Relaxed structures from a DFT study of Al(N(CH3)2)3 adsorbed on Al/Ni-terminated NiAl(110) precovered with 1.2 iPr-amd per nm²

They can include metastable forms and reference structures, such as a clean host or a free molecule. Learned potentials proposed many of the starting structures, and made any amorphous part.

A slab (Al57C22H52N7Ni56), relaxed in rev-vdW-DF2 with the first 56 atoms held:
194
Lattice="14.112 0 0 -4.704 11.6418 0 0 0 27.5" pbc="T T F"
Ni 0 0 6
Ni 7.056 0 6
Al 4.704 0.832 6
Al 11.76 0.832 6
Ni 2.352 1.663 6
Ni 9.408 1.663 6
Al 0 2.495 6
Al 7.056 2.495 6
Ni 4.704 3.326 6
Ni 11.76 3.326 6
Al 2.352 4.158 6
Al 9.408 4.158 6
Ni 0 4.989 6
Ni 7.056 4.989 6
Al -2.352 5.821 6
Al 4.704 5.821 6
Ni 2.352 6.652 6
Ni 9.408 6.652 6
Al 0 7.484 6
Al 7.056 7.484 6
Ni -2.352 8.316 6
Ni 4.704 8.316 6
Al 2.352 9.147 6
Al 9.408 9.147 6
Ni 0 9.979 6
Ni 7.056 9.979 6
Al -2.352 10.81 6
Al 4.704 10.81 6
Ni 3.528 0 8.037
Ni 10.584 0 8.037
Al 1.176 0.832 8.037
Al 8.232 0.832 8.037
Ni 5.88 1.663 8.037
Ni 12.936 1.663 8.037
Al 3.528 2.495 8.037
Al 10.584 2.495 8.037
Ni 1.176 3.326 8.037
Ni 8.232 3.326 8.037
Al -1.176 4.158 8.037
Al 5.88 4.158 8.037
Ni 3.528 4.989 8.037
Ni 10.584 4.989 8.037
Al 1.176 5.821 8.037
Al 8.232 5.821 8.037
Ni -1.176 6.652 8.037
Ni 5.88 6.652 8.037
Al 3.528 7.484 8.037
Al 10.584 7.484 8.037
Ni 1.176 8.316 8.037
Ni 8.232 8.316 8.037
Al -1.176 9.147 8.037
Al 5.88 9.147 8.037
Ni -3.528 9.979 8.037
Ni 3.528 9.979 8.037
Al 1.176 10.81 8.037
Al 8.232 10.81 8.037
Al 11.747 0.837 10.039
Ni 11.731 3.311 10.037
Al 9.417 4.17 10.05
Ni 7.064 5.009 10.02
Al 7.063 7.487 10.029
Ni 4.73 8.343 9.984
Al 2.345 9.164 10.028
Ni -0.017 9.968 10.003
Al -2.368 10.799 10.016
Al 4.721 10.839 10.043
Ni 9.365 11.616 10.004
Ni 7.089 0.042 10.072
Al 4.707 0.82 10.053
Ni 2.356 1.683 10.088
Ni 9.408 1.689 10.15
Al -0.019 2.482 10.075
Al 7.056 2.516 10.053
Ni 4.666 3.33 10.095
Ni 0.036 4.968 10.089
Al 4.707 5.827 10.082
Al 11.764 5.803 10.064
Ni 2.345 6.628 10.131
Ni 9.427 6.67 10.072
Al -0.009 7.469 10.054
Ni -2.385 8.28 10.067
Al 9.397 9.134 10.057
Ni 7.087 9.987 10.057
Al 2.369 4.175 10.167
Ni 8.269 3.354 11.948
Ni 1.172 8.322 11.939
Ni -3.548 9.951 11.923
Ni 3.529 10.048 11.921
Ni -1.235 11.586 11.94
Ni 10.614 0.045 11.956
Al 1.075 0.745 12.041
Ni 12.818 1.604 11.989
Ni 5.904 1.671 11.955
Ni 1.093 3.29 12.044
Ni 10.581 4.971 11.988
Ni -1.194 6.632 11.985
Ni 5.933 6.711 11.972
Al 3.576 7.639 12.046
Ni 8.225 8.295 11.996
Al -1.212 4.116 12.121
Al 5.928 4.176 12.132
Al -1.165 9.128 12.117
Al 5.881 9.191 12.109
Al 1.14 10.81 12.097
Al 3.553 2.391 12.193
Ni 3.653 5.22 12.213
Al 8.26 5.826 12.167
Al 1.136 5.824 12.334
Al 8.256 0.845 12.466
Al 10.608 7.492 12.541
Al 8.206 10.781 12.545
Al 10.545 2.486 12.741
N 2.448 3.104 13.617
N 2.377 5.522 13.889
C 3.12 4.336 13.955
H 1.053 1.761 14.316
H 2.556 10.798 14.334
N 8.287 0.911 14.432
Al 8.516 8.482 14.355
H 11.952 4.466 14.467
H 3.319 8.359 14.55
H -2.692 9.753 14.536
H 0.91 7.862 14.558
N 10.408 7.883 14.554
N 8.174 10.419 14.584
H 3.234 0.65 14.689
H 5.595 1.053 14.719
N 10.037 2.443 14.728
H 4.862 3.35 14.73
H 4.541 7.081 14.737
H 6.114 9.902 14.746
H 11.153 0.01 14.847
C 1.869 2.342 14.785
H 6.864 5.997 14.766
H 12.728 2.912 14.868
H 9.835 5.867 14.911
H -4.004 11.236 14.854
C 4.229 4.214 14.985
H 4.864 5.104 14.996
C 8.881 1.887 15.135
C 2.464 6.428 15.099
C 3.589 7.462 15.131
H -1.714 8.388 15.124
C -2.73 8.828 15.129
C 6.82 10.652 15.134
C 2.702 11.57 15.119
H 13.473 0.714 15.2
C 12.099 3.724 15.265
H 0.642 4.05 15.335
H 0.288 6.39 15.345
C 1.12 7.112 15.339
C 9.106 11.307 15.293
C 2.815 1.34 15.441
H 11.503 6.281 15.388
C 10.465 6.649 15.36
C 6.002 0.397 15.502
H 0.631 11.162 15.572
C 1.212 3.249 15.821
C 10.784 3.185 15.782
C 7.078 6.357 15.788
N 7.624 7.687 15.757
H 7.172 2.852 15.894
H 2.628 5.74 15.942
H 4.335 10.37 15.919
H 3.643 1.827 15.97
H 3.85 4.054 16.01
H 10.19 4.05 16.13
H -1.474 4.215 16.088
H 2.257 0.743 16.181
H 3.758 7.783 16.172
H -2.991 9.075 16.177
H 6.825 10.57 16.236
C 8.119 2.474 16.312
H 7.765 5.617 16.266
H 1.145 7.624 16.315
C 3.404 10.837 16.266
H 0.522 2.657 16.441
H 6.132 6.318 16.371
H 10.127 6.829 16.396
H 9.168 11.061 16.371
H 5.964 0.92 16.468
H 1.947 3.701 16.504
H 2.742 10.041 16.64
H 11.803 1.489 16.682
H 8.629 3.314 16.787
C 11.102 2.28 16.986
H 7.868 1.743 17.087
C 7.816 8.182 17.104
H 8.331 9.155 17.112
H 3.644 11.489 17.117
H 10.217 1.795 17.416
H 6.85 8.313 17.642
H 8.425 7.487 17.728
H 11.58 2.876 17.779

A slab (Al57C22H52N7Ni56), relaxed in rev-vdW-DF2 with the first 56 atoms held:
194
Lattice="14.112 0 0 -4.704 11.6418 0 0 0 27.5" pbc="T T F"
Ni 0 0 6
Ni 7.056 0 6
Al 4.704 0.832 6
Al 11.76 0.832 6
Ni 2.352 1.663 6
Ni 9.408 1.663 6
Al 0 2.495 6
Al 7.056 2.495 6
Ni 4.704 3.326 6
Ni 11.76 3.326 6
Al 2.352 4.158 6
Al 9.408 4.158 6
Ni 0 4.989 6
Ni 7.056 4.989 6
Al -2.352 5.821 6
Al 4.704 5.821 6
Ni 2.352 6.652 6
Ni 9.408 6.652 6
Al 0 7.484 6
Al 7.056 7.484 6
Ni -2.352 8.316 6
Ni 4.704 8.316 6
Al 2.352 9.147 6
Al 9.408 9.147 6
Ni 0 9.979 6
Ni 7.056 9.979 6
Al -2.352 10.81 6
Al 4.704 10.81 6
Ni 3.528 0 8.037
Ni 10.584 0 8.037
Al 1.176 0.832 8.037
Al 8.232 0.832 8.037
Ni 5.88 1.663 8.037
Ni 12.936 1.663 8.037
Al 3.528 2.495 8.037
Al 10.584 2.495 8.037
Ni 1.176 3.326 8.037
Ni 8.232 3.326 8.037
Al -1.176 4.158 8.037
Al 5.88 4.158 8.037
Ni 3.528 4.989 8.037
Ni 10.584 4.989 8.037
Al 1.176 5.821 8.037
Al 8.232 5.821 8.037
Ni -1.176 6.652 8.037
Ni 5.88 6.652 8.037
Al 3.528 7.484 8.037
Al 10.584 7.484 8.037
Ni 1.176 8.316 8.037
Ni 8.232 8.316 8.037
Al -1.176 9.147 8.037
Al 5.88 9.147 8.037
Ni -3.528 9.979 8.037
Ni 3.528 9.979 8.037
Al 1.176 10.81 8.037
Al 8.232 10.81 8.037
Al 11.761 0.835 10.035
Al 7.075 2.493 10.046
Ni 11.736 3.313 10.001
Ni 7.092 5.018 9.984
Al 11.733 5.809 10.048
Al -0.027 7.486 10.05
Al 7.064 7.492 10.047
Ni 4.717 8.3 10.011
Al 2.341 9.125 10.01
Ni -0.012 9.974 9.999
Ni 7.086 9.978 10.044
Al -2.346 10.836 10.023
Ni 7.094 0.001 10.078
Al 4.698 0.834 10.054
Ni 2.345 1.71 10.083
Al -0.01 2.498 10.083
Ni 4.684 3.324 10.142
Al 9.421 4.16 10.058
Ni 0.003 4.989 10.09
Al 4.709 5.812 10.072
Ni 2.323 6.609 10.091
Ni 9.419 6.683 10.081
Ni -2.392 8.303 10.064
Al 9.4 9.149 10.061
Al 4.715 10.806 10.059
Ni 9.383 11.633 10.06
Ni 9.423 1.659 10.169
Al 2.366 4.163 10.15
Ni 5.902 1.654 11.949
Ni 1.19 8.313 11.946
Ni 3.497 9.902 11.902
Ni -3.505 10.011 11.898
Ni 5.953 11.631 11.93
Ni 3.5 0.01 11.976
Ni 12.826 1.652 11.981
Ni 8.29 3.305 11.956
Ni 10.547 4.992 12.003
Ni -1.262 6.64 11.953
Ni 5.928 6.674 11.976
Ni 8.239 8.342 12.014
Al 1.147 0.857 12.118
Ni 1.13 3.298 12.068
Al -1.316 4.112 12.093
Al 6.056 4.181 12.057
Al 3.561 7.462 12.089
Al -1.151 9.149 12.112
Al 5.903 9.159 12.14
Al 1.12 10.791 12.077
Ni 3.757 4.957 12.166
Al 8.261 5.843 12.172
Al 1.068 5.879 12.187
Al 8.24 0.748 12.4
Al 3.499 2.454 12.377
Al 10.595 7.542 12.532
Al 8.279 10.853 12.489
Al 10.507 2.414 12.67
N 1.431 4.641 13.64
H 3.067 10.133 13.882
H 5.832 1.98 13.968
N 3.641 3.721 14.007
C 2.818 4.839 13.996
N 8.513 0.34 14.342
H -0.402 3.984 14.333
Al 8.622 8.727 14.343
H 2.545 6.902 14.502
N 8.55 10.693 14.533
N 9.831 2.23 14.564
H 10.4 4.185 14.608
N 10.456 7.976 14.553
H -2.35 9.66 14.554
H -3.492 11.205 14.579
H 5.565 4.386 14.674
H -0.331 6.452 14.698
H 6.294 6.822 14.671
H 6.442 10.769 14.749
C 0.491 4.444 14.806
C 3.24 10.698 14.836
H 1.163 11.354 14.765
C 3.087 6.027 14.897
H 9.507 6.137 14.943
H 4.154 6.27 14.939
H 0.095 0.886 14.979
C 5.389 2.248 14.95
C 4.794 3.646 14.981
H 11.987 0.647 15.099
C 9.172 1.195 15.122
C -2.55 8.754 15.14
H 5.074 9.533 15.129
C -4.429 11.445 15.096
H 4.615 1.501 15.187
H 8.136 4.35 15.159
H 11.274 6.124 15.179
H -1.622 8.157 15.152
C 7.341 11.192 15.212
H 1.471 2.574 15.328
C 10.357 6.721 15.312
C 10.085 3.443 15.37
C 1.846 10.83 15.45
C 0.007 5.737 15.466
C 4.12 9.736 15.634
H 1.433 9.822 15.617
H 6.201 2.171 15.687
C 6.573 7.073 15.71
N 7.6 8.081 15.725
H 3.58 8.778 15.685
H 12.162 3.001 15.767
C 1.015 3.441 15.826
H 2.717 5.869 15.921
C 8.791 4.004 15.977
H -0.846 5.508 16.12
H 0.772 6.224 16.085
H 6.889 6.132 16.216
H 5.656 7.416 16.239
H -2.783 9.045 16.182
H -4.307 11.233 16.177
C 11.278 3.337 16.328
H 7.35 10.937 16.287
H 10.205 6.915 16.39
H 1.838 11.367 16.411
H 0.189 3.089 16.462
H 1.763 3.897 16.489
C 4.459 3.885 16.466
C 9.213 0.953 16.618
H 8.219 3.268 16.556
H 8.998 4.853 16.643
H 4.096 4.883 16.717
H 4.327 10.044 16.668
H 3.738 3.136 16.823
H 11.497 4.327 16.756
H 10.064 0.297 16.855
H 8.3 0.464 16.97
H 5.392 3.738 17.03
C 7.953 8.444 17.079
H 8.764 9.192 17.1
H 9.348 1.87 17.189
H 11.131 2.641 17.165
H 7.091 8.877 17.636
H 8.3 7.569 17.677

A slab (Al57C22H52N7Ni56), relaxed in rev-vdW-DF2 with the first 56 atoms held:
194
Lattice="14.112 0 0 -4.704 11.6418 0 0 0 27.5" pbc="T T F"
Ni 0 0 6
Ni 7.056 0 6
Al 4.704 0.832 6
Al 11.76 0.832 6
Ni 2.352 1.663 6
Ni 9.408 1.663 6
Al 0 2.495 6
Al 7.056 2.495 6
Ni 4.704 3.326 6
Ni 11.76 3.326 6
Al 2.352 4.158 6
Al 9.408 4.158 6
Ni 0 4.989 6
Ni 7.056 4.989 6
Al -2.352 5.821 6
Al 4.704 5.821 6
Ni 2.352 6.652 6
Ni 9.408 6.652 6
Al 0 7.484 6
Al 7.056 7.484 6
Ni -2.352 8.316 6
Ni 4.704 8.316 6
Al 2.352 9.147 6
Al 9.408 9.147 6
Ni 0 9.979 6
Ni 7.056 9.979 6
Al -2.352 10.81 6
Al 4.704 10.81 6
Ni 3.528 0 8.037
Ni 10.584 0 8.037
Al 1.176 0.832 8.037
Al 8.232 0.832 8.037
Ni 5.88 1.663 8.037
Ni 12.936 1.663 8.037
Al 3.528 2.495 8.037
Al 10.584 2.495 8.037
Ni 1.176 3.326 8.037
Ni 8.232 3.326 8.037
Al -1.176 4.158 8.037
Al 5.88 4.158 8.037
Ni 3.528 4.989 8.037
Ni 10.584 4.989 8.037
Al 1.176 5.821 8.037
Al 8.232 5.821 8.037
Ni -1.176 6.652 8.037
Ni 5.88 6.652 8.037
Al 3.528 7.484 8.037
Al 10.584 7.484 8.037
Ni 1.176 8.316 8.037
Ni 8.232 8.316 8.037
Al -1.176 9.147 8.037
Al 5.88 9.147 8.037
Ni -3.528 9.979 8.037
Ni 3.528 9.979 8.037
Al 1.176 10.81 8.037
Al 8.232 10.81 8.037
Al 4.722 0.811 10.049
Al 11.768 0.826 10.041
Al 7.059 2.51 10.042
Ni 11.772 3.315 9.985
Al 9.422 4.173 10.018
Ni 7.061 5.008 10.021
Al 11.752 5.819 10.028
Al 7.046 7.483 10.024
Ni 4.705 8.307 10.009
Ni 0.025 9.976 10.035
Al -2.345 10.796 10.039
Al 4.719 10.812 10.041
Ni 9.398 11.625 10.017
Ni 2.375 1.655 10.082
Ni 9.385 1.657 10.066
Ni 4.66 3.337 10.054
Ni 0.017 5.016 10.072
Al 4.699 5.824 10.052
Ni 2.326 6.608 10.089
Ni 9.416 6.677 10.07
Al -0.01 7.499 10.063
Ni -2.381 8.304 10.058
Al 9.401 9.143 10.058
Al 2.362 9.151 10.054
Ni 7.093 9.984 10.07
Ni 7.072 0.006 10.168
Al 0.035 2.498 10.159
Al 2.312 4.132 10.208
Ni 5.908 1.671 11.922
Ni 8.288 3.379 11.915
Ni 10.575 5.017 11.95
Ni -1.252 6.638 11.94
Ni -3.54 9.935 11.939
Ni 3.572 10.002 11.946
Ni -1.132 11.579 11.947
Ni 10.6 0.006 11.956
Ni 12.88 1.556 12.003
Ni 5.895 6.666 11.966
Ni 8.208 8.284 11.972
Ni 1.192 8.38 11.966
Al 1.136 0.709 12.106
Al 10.616 2.503 12.1
Al -1.244 4.122 12.066
Al 5.92 4.166 12.124
Ni 3.578 5.039 12.079
Al 3.536 7.521 12.136
Al -1.158 9.133 12.143
Al 5.874 9.146 12.107
Al 3.609 2.433 12.161
Al 8.238 5.834 12.153
Al 1.12 5.911 12.251
Al 8.272 0.866 12.415
Ni 0.944 3.087 12.503
Al 10.576 7.492 12.554
Al 8.197 10.742 12.571
Al 1.251 10.862 12.565
N 2.69 2.862 13.743
C 2.684 4.35 13.822
N 1.24 4.756 13.751
H 8.633 3.026 13.962
N 7.933 1.148 14.347
Al 8.43 8.376 14.335
H 2.684 0.934 14.402
H 1.177 8.983 14.405
H -1.583 4.537 14.526
H 5.912 6.705 14.536
N 1.897 10.899 14.47
N 10.288 7.742 14.585
H -2.841 9.623 14.649
N 8.133 10.336 14.585
H 4.999 1.772 14.674
H -0.689 3.022 14.746
H -0.375 6.773 14.73
H 6.059 9.806 14.739
C 2.836 1.92 14.896
H 10.556 1.872 14.855
C 8.452 2.429 14.894
H 4.524 4.707 14.895
H 9.684 5.72 14.859
H 3.391 6.06 14.936
H 3.414 8.594 14.885
H -4.071 11.227 14.872
C 3.461 4.964 14.978
H 6.413 11.525 15.005
C 7.281 0.245 15.084
H 6.522 3.384 15.138
C -0.795 4.05 15.125
C 0.516 4.829 15.063
H -1.838 8.249 15.15
H 11.395 6.054 15.232
C -2.856 8.669 15.196
C 1.562 9.656 15.205
C 6.786 10.504 15.183
C 10.372 6.453 15.305
C 9.049 11.204 15.343
H 13.365 0.596 15.353
C 4.25 1.875 15.475
C 9.831 2.329 15.549
C 0.281 6.279 15.466
H 1.228 6.83 15.491
C 6.184 6.919 15.585
H 0.799 2.089 15.678
C 7.478 3.307 15.675
H 7.903 4.322 15.733
N 7.481 7.538 15.662
C 2.815 8.951 15.74
H -0.456 10.275 15.683
H 10.192 3.343 15.785
H 1.181 4.38 15.809
C 1.828 2.002 16.04
H 3.114 4.639 15.978
H 5.379 7.558 16.018
H 4.331 0.996 16.133
H 4.481 2.768 16.072
H 6.153 5.958 16.142
H -1.157 4.01 16.168
C 0.397 9.798 16.192
H -3.096 8.861 16.26
H 3.474 9.595 16.337
H 6.819 10.311 16.27
H 10.116 6.57 16.372
H 2.55 8.085 16.365
H 9.155 10.867 16.392
H 9.842 1.743 16.48
H -0.192 6.339 16.461
H 0.077 8.802 16.53
C 7.286 0.377 16.592
H 1.901 1.078 16.637
H 2.042 2.838 16.723
H 7.282 2.971 16.702
H 8.182 0.893 16.945
H 6.409 0.959 16.91
C 7.851 7.787 17.039
H 8.812 8.323 17.112
H 0.633 10.39 17.086
H 2.528 11.054 17.095
H 7.955 6.844 17.62
H 7.093 8.402 17.576

A slab (Al57C22H52N7Ni56), relaxed in rev-vdW-DF2 with the first 56 atoms held:
194
Lattice="14.112 0 0 -4.704 11.6418 0 0 0 27.5" pbc="T T F"
Ni 0 0 6
Ni 7.056 0 6
Al 4.704 0.832 6
Al 11.76 0.832 6
Ni 2.352 1.663 6
Ni 9.408 1.663 6
Al 0 2.495 6
Al 7.056 2.495 6
Ni 4.704 3.326 6
Ni 11.76 3.326 6
Al 2.352 4.158 6
Al 9.408 4.158 6
Ni 0 4.989 6
Ni 7.056 4.989 6
Al -2.352 5.821 6
Al 4.704 5.821 6
Ni 2.352 6.652 6
Ni 9.408 6.652 6
Al 0 7.484 6
Al 7.056 7.484 6
Ni -2.352 8.316 6
Ni 4.704 8.316 6
Al 2.352 9.147 6
Al 9.408 9.147 6
Ni 0 9.979 6
Ni 7.056 9.979 6
Al -2.352 10.81 6
Al 4.704 10.81 6
Ni 3.528 0 8.037
Ni 10.584 0 8.037
Al 1.176 0.832 8.037
Al 8.232 0.832 8.037
Ni 5.88 1.663 8.037
Ni 12.936 1.663 8.037
Al 3.528 2.495 8.037
Al 10.584 2.495 8.037
Ni 1.176 3.326 8.037
Ni 8.232 3.326 8.037
Al -1.176 4.158 8.037
Al 5.88 4.158 8.037
Ni 3.528 4.989 8.037
Ni 10.584 4.989 8.037
Al 1.176 5.821 8.037
Al 8.232 5.821 8.037
Ni -1.176 6.652 8.037
Ni 5.88 6.652 8.037
Al 3.528 7.484 8.037
Al 10.584 7.484 8.037
Ni 1.176 8.316 8.037
Ni 8.232 8.316 8.037
Al -1.176 9.147 8.037
Al 5.88 9.147 8.037
Ni -3.528 9.979 8.037
Ni 3.528 9.979 8.037
Al 1.176 10.81 8.037
Al 8.232 10.81 8.037
Al 11.767 0.817 10.038
Ni 2.337 1.635 9.982
Al -0.004 2.479 10.019
Ni 11.782 3.335 9.968
Al 2.342 4.149 10.034
Al -2.35 5.821 10.02
Ni -2.359 8.295 10.042
Ni 4.713 8.318 10.035
Ni 0.016 9.962 10.014
Al -2.343 10.795 10.007
Al 4.717 10.804 10.047
Ni 7.067 0.021 10.078
Al 4.71 0.828 10.055
Ni 9.378 1.662 10.116
Ni 4.733 3.344 10.071
Al 9.41 4.165 10.07
Ni 7.049 4.946 10.147
Ni 0.027 5.01 10.085
Al 4.703 5.834 10.054
Ni 2.327 6.636 10.122
Ni 9.423 6.674 10.055
Al 0.041 7.493 10.135
Al 7.064 7.469 10.056
Al 2.338 9.115 10.136
Al 9.408 9.132 10.063
Ni 7.093 9.966 10.078
Ni 9.39 11.61 10.057
Al 7.061 2.494 10.171
Ni 1.133 3.285 11.933
Ni 3.473 4.977 11.945
Ni -1.25 6.608 11.942
Ni -3.5 9.983 11.91
Ni -1.218 11.578 11.94
Ni 12.978 1.613 11.95
Al 3.425 2.475 12.031
Al 10.733 2.5 12.039
Ni 10.65 5.046 11.961
Ni 5.897 6.64 11.985
Ni 8.266 8.321 12.028
Ni 3.59 10.007 11.986
Ni 5.922 11.63 11.953
Al 1.188 0.811 12.123
Ni 5.76 1.606 12.073
Al -1.188 4.12 12.095
Al 8.289 5.86 12.139
Al -1.156 9.119 12.087
Al 1.162 10.798 12.084
Ni 8.456 3.362 12.172
Al 5.777 4.194 12.25
Al 3.591 7.471 12.165
Al 5.908 9.141 12.17
Al 8.211 0.785 12.259
Ni 1.218 8.219 12.306
Al 1.144 5.734 12.458
Al 10.625 7.519 12.527
Al 8.265 10.81 12.537
N 6.078 2.91 13.685
N 8.354 2.055 13.782
C 7.489 3.128 13.943
H 2.355 9.798 14.227
H 9.988 0.92 14.26
N 1.287 8.066 14.312
H 4.427 0.836 14.416
H 1.01 3.761 14.35
N 0.875 5.788 14.39
Al 8.704 8.576 14.374
H 3.277 2.189 14.525
H -2.469 9.717 14.533
H 10.689 3.4 14.635
H -1.425 4.272 14.583
N 10.547 7.892 14.574
N 8.475 10.551 14.567
H -3.644 11.296 14.673
C 9.371 1.656 14.815
H 7.264 5.111 14.756
H -0.007 10.379 14.847
H 8.886 4.444 14.886
H 4.046 4.463 14.883
H 5.986 7.299 14.861
H -1.499 8.274 14.901
H 6.378 10.24 14.852
C 4.184 1.747 14.975
C 5.34 2.74 15.002
C 7.83 4.194 14.962
H 9.841 5.948 15.014
H 11.616 6.12 15.007
C 0.964 6.975 15.011
C 1.836 9.244 15.035
C 0.684 4.505 15.111
C -2.481 8.758 15.067
H -0.191 0.802 15.198
C 9.513 11.377 15.211
H 11.677 0.228 15.254
C 10.669 6.607 15.288
C 7.215 10.797 15.301
C 10.34 2.685 15.395
C -0.758 4.139 15.448
H 8.009 0.115 15.491
C 4.816 4.061 15.562
C 0.789 10.214 15.59
H 6.089 2.319 15.697
H -0.793 3.077 15.736
H 5.583 4.826 15.683
H 3.542 8.05 15.653
H 11.224 2.146 15.765
N 7.8 7.835 15.792
H 1.258 11.188 15.794
C 8.643 0.9 15.922
C 6.399 7.509 15.863
H 3.923 1.477 16.013
H 7.619 3.887 16.003
C 2.947 8.894 16.034
H 3.628 9.748 16.147
H 9.918 3.242 16.243
H -2.588 8.95 16.153
H -1.168 4.726 16.284
H 2.489 4.86 16.302
H 5.794 8.329 16.314
H -4.444 11.072 16.263
H 1.841 3.212 16.405
C 1.565 4.276 16.35
H 10.652 6.75 16.384
H 7.307 10.499 16.361
H 8.013 1.573 16.524
H 4.361 3.882 16.548
H 6.224 6.617 16.502
C 0.637 7.059 16.489
H 0.319 9.882 16.527
H 9.376 0.43 16.598
H -0.212 6.402 16.711
H 0.355 8.072 16.776
H 2.577 8.638 17.036
H 1.476 6.745 17.122
C 8.342 8.013 17.124
H 9.378 8.386 17.095
H 1.042 4.527 17.284
H 8.346 7.063 17.704
H 7.751 8.742 17.726

A slab (Al57C22H52N7Ni56), relaxed in rev-vdW-DF2 with the first 56 atoms held:
194
Lattice="14.112 0 0 -4.704 11.6418 0 0 0 27.5" pbc="T T F"
Ni 0 0 6
Ni 7.056 0 6
Al 4.704 0.832 6
Al 11.76 0.832 6
Ni 2.352 1.663 6
Ni 9.408 1.663 6
Al 0 2.495 6
Al 7.056 2.495 6
Ni 4.704 3.326 6
Ni 11.76 3.326 6
Al 2.352 4.158 6
Al 9.408 4.158 6
Ni 0 4.989 6
Ni 7.056 4.989 6
Al -2.352 5.821 6
Al 4.704 5.821 6
Ni 2.352 6.652 6
Ni 9.408 6.652 6
Al 0 7.484 6
Al 7.056 7.484 6
Ni -2.352 8.316 6
Ni 4.704 8.316 6
Al 2.352 9.147 6
Al 9.408 9.147 6
Ni 0 9.979 6
Ni 7.056 9.979 6
Al -2.352 10.81 6
Al 4.704 10.81 6
Ni 3.528 0 8.037
Ni 10.584 0 8.037
Al 1.176 0.832 8.037
Al 8.232 0.832 8.037
Ni 5.88 1.663 8.037
Ni 12.936 1.663 8.037
Al 3.528 2.495 8.037
Al 10.584 2.495 8.037
Ni 1.176 3.326 8.037
Ni 8.232 3.326 8.037
Al -1.176 4.158 8.037
Al 5.88 4.158 8.037
Ni 3.528 4.989 8.037
Ni 10.584 4.989 8.037
Al 1.176 5.821 8.037
Al 8.232 5.821 8.037
Ni -1.176 6.652 8.037
Ni 5.88 6.652 8.037
Al 3.528 7.484 8.037
Al 10.584 7.484 8.037
Ni 1.176 8.316 8.037
Ni 8.232 8.316 8.037
Al -1.176 9.147 8.037
Al 5.88 9.147 8.037
Ni -3.528 9.979 8.037
Ni 3.528 9.979 8.037
Al 1.176 10.81 8.037
Al 8.232 10.81 8.037
Ni -0.002 4.998 10.008
Ni 7.051 4.996 10.008
Al -2.336 5.832 10.044
Al 4.716 5.827 10.047
Ni 2.359 6.654 10.029
Ni 9.417 6.655 10.027
Ni -2.358 8.316 10.028
Ni 4.694 8.311 10.028
Al 2.337 9.137 10.046
Al 9.396 9.14 10.046
Ni 0.003 9.971 10.01
Ni 7.06 9.971 10.006
Ni 0.025 0.007 10.074
Ni 7.077 0.004 10.075
Al 4.71 0.833 10.055
Al 11.768 0.835 10.05
Al -0.006 2.494 10.053
Al 7.047 2.491 10.055
Ni 4.68 3.318 10.074
Ni 11.738 3.324 10.075
Al 2.353 4.156 10.071
Al 9.406 4.154 10.078
Al 0 7.485 10.065
Al 7.056 7.483 10.062
Al -2.35 10.814 10.074
Al 4.702 10.811 10.073
Ni 2.353 1.664 10.192
Ni 9.405 1.662 10.189
Ni 1.135 3.336 11.944
Ni 10.632 5.038 11.949
Ni 5.93 11.634 11.939
Ni 5.875 1.662 11.991
Ni 12.938 1.664 11.983
Ni 8.176 3.328 11.95
Ni 3.565 5.021 11.953
Ni -1.175 6.661 11.989
Ni 5.878 6.656 11.986
Ni 1.175 8.309 11.99
Ni 8.233 8.31 11.985
Ni -3.567 9.945 11.952
Ni 3.483 9.933 11.95
Ni -1.131 11.638 11.952
Al 8.23 5.825 12.142
Al 5.883 9.142 12.14
Al -1.154 4.165 12.157
Al 5.892 4.162 12.157
Al 1.175 5.824 12.153
Al 3.527 7.479 12.189
Al 10.585 7.49 12.188
Al -1.177 9.147 12.156
Al 1.157 10.804 12.161
Al 8.214 10.805 12.152
Al 1.184 0.833 12.406
Al 8.234 0.833 12.397
Al 3.519 2.487 12.427
Al 10.578 2.496 12.374
H 10.642 4.562 14.014
H 3.527 10.379 13.998
H 3.65 4.546 14.052
H -3.71 10.454 14.076
N 1.683 0.717 14.312
N 8.826 0.667 14.285
N 2.962 2.643 14.328
N 10.021 2.637 14.263
C 3.387 3.922 14.945
C 10.411 3.913 14.9
C 3.766 11.009 14.895
C 9.483 1.619 14.952
C 2.267 1.714 14.994
H 8.367 4.636 14.98
H 5.857 10.431 15.047
C -3.46 11.098 14.957
H 12.473 3.27 15.146
H 1.346 4.667 15.07
H -1.437 10.319 15.05
H 1.681 11.579 15.128
H 13.302 0.133 15.169
H 5.45 3.272 15.162
H 4.701 9.176 15.536
C 2.287 4.727 15.639
C 9.275 4.656 15.605
C 4.909 10.257 15.581
C 4.691 3.821 15.742
C 11.72 3.867 15.688
H 9.567 5.71 15.744
H 2.588 5.787 15.673
C -2.35 10.319 15.668
C 2.462 11.042 15.692
C 9.343 11.202 15.746
H 12.108 4.891 15.783
H -2.67 9.272 15.795
H 5.077 4.835 15.94
H 2.114 10.01 15.856
H 8.938 10.19 15.912
H -0.483 6.824 16.195
C 9.689 1.521 16.444
C 2.076 1.821 16.487
H 10.673 1.065 16.642
H 9.017 4.254 16.596
H 5.044 10.525 16.637
H 0.056 0.042 16.727
H 1.122 2.333 16.696
H 4.572 3.313 16.712
H 11.609 3.449 16.699
H 2.088 4.394 16.67
H -2.089 10.703 16.665
H 2.562 11.523 16.677
H 8.922 0.912 16.927
H 9.69 2.507 16.911
H 0.546 8.922 16.947
H 2.026 0.836 16.954
H 2.879 2.385 16.966
H 3.33 7.824 17.102
H -0.442 5.406 17.276
C -0.497 6.504 17.259
H 4.953 7.115 17.307
H -1.485 6.799 17.674
C 4.095 7.564 17.85
N 0.604 7.082 18.003
C 0.57 8.531 17.984
H 4.459 8.509 18.304
H -0.334 8.926 18.494
H 1.451 8.955 18.489
Al 1.863 6.082 18.785
N 3.554 6.659 18.847
H 2.013 2.473 19.337
H -0.326 3.284 19.398
H 3.346 3.656 19.38
H 5.403 5.749 19.381
N 1.416 4.503 19.506
H -0.618 5.013 19.743
C 2.349 3.429 19.787
C 4.544 6.283 19.837
C 0.068 4.175 19.932
H 4.957 7.172 20.355
H 4.107 5.627 20.604
H 2.46 3.247 20.876
H 0.027 3.944 21.016
